Simulation summary

r²SCAN run on GaCu2CaF8 (C2/m, monoclinic) finished: nearest-neighbour bond length d(Ga–F) = 1.89 angstrom, nearest-neighbour bond length d(Cu–F) = 1.95 angstrom, nearest-neighbour bond length d(Ca–F) = 2.19 angstrom
r²SCAN+rVV10 run on Ba2CaAl2As4 (C2/m) finished: VBM-referenced center of mass of the occupied As 4p partial DOS = -2.22 eV
r²SCAN+U run on Ta2MnCa2O8 (C2/c, monoclinic) finished: Mn quadrupolar coupling constant CQ (absolute value) = 34.7 MHz, frequency of the uppermost Mn NQR line = 10.3 MHz, Ta-site Vzz = 5.09 ×10²¹ V/m², quadrupole asymmetry parameter for tantalum = 0.13, Ta quadrupolar coupling constant CQ (absolute value) = 390 MHz, frequency of the uppermost Ta NQR line = 83.5 MHz
r²SCAN run on VCoS2 (Pnma, orthorhombic) finished: n(Co 3d) per atom summed over filled states = 7.7, cobalt 3d band centre (filled states only, Fermi level at zero) = -2.33 eV, n(V 3d) per atom summed over filled states = 3.8, vanadium 3d band centre (filled states only, Fermi level at zero) = -2.23 eV, n(S 3p) per atom summed over filled states = 4.6, sulfur 3p band centre (filled states only, Fermi level at zero) = -4.59 eV
r²SCAN run on SnAu2Mg (Cmcm, orthorhombic) finished: width of the photon-energy range with hyperbolic dispersion = 0.00 eV, average interband ε₂ between 800 and 2500 nm = 70
r²SCAN+U run on V4O5F7 (P1, triclinic) finished: energy above hull (E_hull) = 30 meV atom⁻¹, mass density = 3.47 g/cm3
r²SCAN run on CrY2N4 (P21/m, monoclinic) finished: nearest-neighbour bond length d(Cr–N) = 1.70 angstrom, nearest-neighbour bond length d(Y–N) = 2.33 angstrom
r²SCAN run on HfPdAg (C2/m) finished: average Hf Bader charge = 1.73 e, average Pd Bader charge = -1.04 e, average Ag Bader charge = -0.68 e
r²SCAN run on In3Cu2PtSc3 (P-62m, hexagonal) finished: V/N = 19 Å3/atom
r²SCAN run on ZnAuPdBa (R3m, rhombohedral) finished: lightness in the CIE L*a*b* color space = 78, redness (a*) = 1, CIELAB b* = 10, CIELAB chroma C* = 10
r²SCAN run on Cu2MgCa8 (C2/m, monoclinic) finished: Mg-site Vzz = -0.89 ×10²¹ V/m², quadrupole asymmetry parameter for magnesium = 0.31, Mg quadrupolar coupling constant CQ (absolute value) = 4.30 MHz, frequency of the uppermost Mg NQR line = 1.27 MHz, Cu-site Vzz = -0.57 ×10²¹ V/m², quadrupole asymmetry parameter for copper = 0.92
r²SCAN+U shifted to the HSE06 gap run on WMn2O5 (C2/c, monoclinic) finished: long-wavelength refractive index = 2.30, ε∞ = 5.28, refractive index at 589 nm = 2.46, birefringence Δn at long wavelengths = 0.181, optical birefringence at 589 nm = 0.219, energy at which direct absorption first reaches 1 per micrometre = 2.80 eV
r²SCAN run on TiLaAsO (P4/nmm, tetragonal) finished: lightness in the CIE L*a*b* color space = 58, redness (a*) = -3, CIELAB b* = -7, CIELAB chroma C* = 8
HSE06 run on C5NCl5 (Pc, monoclinic) finished: calculated band gap = 4.3 eV
r²SCAN+rVV10 shifted to the HSE06 gap run on C18H11N3O2 (P1) finished: long-wavelength refractive index = 2.06, ε∞ = 4.23, refractive index at 589 nm = 3.07, birefringence Δn at long wavelengths = 0.845, optical birefringence at 589 nm = 2.665, energy at which direct absorption first reaches 1 per micrometre = 1.93 eV
r²SCAN run on In2IrSm (Cmcm, orthorhombic) finished: In-site Vzz = 9.09 ×10²¹ V/m², quadrupole asymmetry parameter for indium = 0.38, In quadrupolar coupling constant CQ (absolute value) = 170 MHz, frequency of the uppermost In NQR line = 28.0 MHz
r²SCAN run on OsZrNa2O6 (Fm-3m, cubic) finished: abs. cross section per particle volume (small sphere in water, 400–700 nm) = 7.3 μm²/μm³, abs. cross section per particle volume (small sphere in water, 700–1350 nm) = 21 μm²/μm³
r²SCAN+rVV10 run on CaSrSe2 (P4/mmm, tetragonal) finished: band-gap shift per unit pressure = -44.3 meV/GPa, calculated bandgap volume deformation potential αV = 2.20 eV, calculated derivative of the smallest direct gap with respect to ln V = 2.20 eV, bulk modulus (K) = 49.8 GPa
r²SCAN+rVV10 run on C2H8Fe2N8O7S4 (P-1) finished: energy above hull (E_hull) = 337 meV atom⁻¹, crystal binding energy relative to isolated atoms = 4.12 eV atom⁻¹, mass density = 2.15 g/cm3
r²SCAN+rVV10 run on BaGeS3 (P21/c, monoclinic) finished: VBM-referenced center of mass of the occupied S 3p partial DOS = -2.15 eV
r²SCAN run on Mg30CuSrO32 (P4/mmm, tetragonal) finished: nearest-neighbour bond length d(Cu–O) = 1.90 angstrom, nearest-neighbour bond length d(Mg–O) = 1.96 angstrom, nearest-neighbour bond length d(Sr–O) = 2.30 angstrom
r²SCAN run on Ca2ScZn3 (Cmmm) (remark: metallic, and in good metals electrons carry most of the heat) finished: K/G = 1.57, longitudinal sound velocity = 4.68 km s⁻¹, vt = 2.75 km s⁻¹, Debye velocity = 3.05 km s⁻¹, Debye temperature (ΘD) = 323 K, minimum lattice thermal conductivity = 0.72 W/mK
r²SCAN run on Sr2Pd4Zn5 (Fmmm) finished: lightness in the CIE L*a*b* color space = 83, redness (a*) = 2, CIELAB b* = 12, CIELAB chroma C* = 12
HSE06 run on Sr2CuPtO6 (P21/c) finished: calculated smallest direct gap = 0.48 eV